- oxygen vacancy complexed with hydrogen in the vicinity of the interface of amorphous Al$_{2}$O$_{3}$ with bixbyite-type In$_{2}$O$_{3}$(001), site in bixbyite In$_{2}$O$_{3}$, depth 2.4 Å, origin at interface 1: HISS (remark: one site in one model; not checked against measurements) hydrogen binding energy (positive when bound, relative to the free atom) for a charge-conserving reaction at q = +1 3.13 eV, H binding energy E$_{b}$ (free-atom reference, positive if bound, E$_{F}$ at the bixbyite In$_{2}$O$_{3}$ CBM) 2.94 eV
- W_Ga-H complex near the a-Al$_{2}$O$_{3}$/a-InGa$_{3}$Zn$_{2}$O$_{8}$ interface, a-InGa$_{3}$Zn$_{2}$O$_{8}$ side of interface 1, d = 0.6 Å: HSE06 (remark: one site in one model; includes a wider rearrangement of the stack; the passivant doesn't stay bonded at the defect; not checked against measurements) hydrogen binding energy (positive when bound, relative to the free atom) for a charge-conserving reaction at q = +3 1.87 eV
- near-interfacial Si DB (three back bonds to O) with added H in a stack of SiO$_{2}$ on {0001}-oriented 4H-SiC, 4.6 Å from interface 1 on the amorphous SiO$_{2}$ side, Si-face (0001) 4H-SiC/SiO$_{2}$ interface: HISS (remark: one site in one model; a lower structure may be missing; the same calculation in HSE06 missed its lab check) hydrogen binding energy (positive when bound, relative to the free atom) for a charge-conserving reaction at q = 0 4.31 eV, H binding energy E$_{b}$ (vs. free atom, positive = bound, E$_{F}$ at the 4H-SiC VBM) 1.90 eV, H removal energy referenced to the free atom at E$_{F}$ = (E$_{c}$ + E$_{v}$)/2 of 4H-SiC (positive if bound) 3.74 eV, H removal energy referenced to the free atom at E$_{F}$ = E$_{v}$ + E$_{g}$ of 4H-SiC (positive if bound) 4.27 eV
- W on Ga's site with added H near the interface of amorphous HfO2 on amorphous InGa3Zn2O8, 1.5 Å into the amorphous InGa3Zn2O8 from interface 1: r2SCAN (remark: one site in one model; includes a wider rearrangement of the stack; not checked against measurements) hydrogen binding energy (positive when bound, relative to the free atom) for a charge-conserving reaction at q = +3 2.00 eV, hydrogen binding energy (positive when bound, relative to the free atom) for a charge-conserving reaction at q = +2 2.77 eV, hydrogen binding energy (positive when bound, relative to the free atom) for a charge-conserving reaction at q = +1 3.34 eV, energy released on binding a free H atom, with the Fermi level at the valence-band maximum of amorphous InGa$_{3}$Zn$_{2}$O$_{8}$ 5.78 eV, H binding energy with E$_{F}$ at midgap of a-InGa$_{3}$Zn$_{2}$O$_{8}$ (free-atom reference, positive = bound) 4.93 eV, detachment energy of hydrogen as a free atom when the Fermi level lies at the conduction band edge of amorphous InGa$_{3}$Zn$_{2}$O$_{8}$ 4.07 eV
- Si dangling bond (backed by three O) with added H near the interface of nitrided SiO2 on Si(110), a-SiO$_{2}$ side of interface 1, d = 6.1 Å: HISS (remark: one site in one model; a lower structure may be missing; the same calculation in HSE06 missed its lab check) hydrogen binding energy (positive when bound, relative to the free atom) for a charge-conserving reaction at q = 0 4.29 eV, H detachment energy to a free atom (electron chemical potential at the Si valence band top, positive if bound) 3.70 eV, E$_{b}$ vs. free H atom (E$_{F}$ at Si midgap, positive if bound) 4.29 eV, E$_{b}$ vs. free H atom (E$_{F}$ = E$_{C}$ of Si, positive if bound) 4.29 eV
- H-decorated O vacancy near the interface of amorphous SiO$_{2}$ on amorphous InGaZnO$_{4}$, a-InGaZnO$_{4}$ side of interface 1, d = 3.3 Å: HSE06 (remark: one site in one model; includes a wider rearrangement of the stack; not checked against measurements) hydrogen binding energy (positive when bound, relative to the free atom) for a charge-conserving reaction at q = +1 2.74 eV